Simulation summary

1. N_O in a-InGaZnO₄ (cooling rate 270 K/ps), first coordination shell of the O site before defect formation: Ga 1.83 Å, Zn 2.02 Å, In 2.14 Å, In 2.21 Å: HISS (remark: a learned potential made the glass; not checked against measurements, and a related check on crystals missed; a single hole may be bound too weakly; one site in one model) (+1/0) CTL below the CBM 1.74 eV, (0/-1) CTL below the CBM 1.63 eV, (+1/0) CTL above the VBM 1.83 eV, (0/-1) CTL above the VBM 1.93 eV